DFT results

HSE06 hybrid DFT predicts that Ir at the Si position (Ir_Si) in 4H-carborundum [P6_3mc, no. 186] (4H polytype, charge -1, spin 1, on the hexagonal site of Si, about Cs symmetry, nucleus: C with 4 Si at 1.87 to 1.89 Å, 4.77 Å from the atom with the most spin, mean of 2 alike) (remark: the ground state is unsure) has an isotropic ¹³C hyperfine coupling a of 11.0 MHz, an axial ¹³C hyperfine coupling b (A∥ = a + 2b) of 0.85 MHz, a net spin on the atom (in its Voronoi cell) of 0.018 electrons, a net s spin on the atom (in its PAW sphere) of 0.003 electrons and a net p spin on the atom (in its PAW sphere) of 0.009 electrons. HSE06 hybrid DFT predicts that substitutional Al complexed with substitutional Al (Al_C–Al_C) in cubic diamond (carbon) (charge +1, spin 1/2, about Cs symmetry, nucleus: C with 4 C at 1.53 to 1.56 Å, 2.4 Å from the atom with the most spin) has an isotropic ¹³C hyperfine coupling a of 15.7 MHz, an axial ¹³C hyperfine coupling b (A∥ = a + 2b) of 4.65 MHz, a net spin on the atom (in its Voronoi cell) of 0.033 electrons, a net s spin on the atom (in its PAW sphere) of 0.003 electrons and a net p spin on the atom (in its PAW sphere) of 0.024 electrons.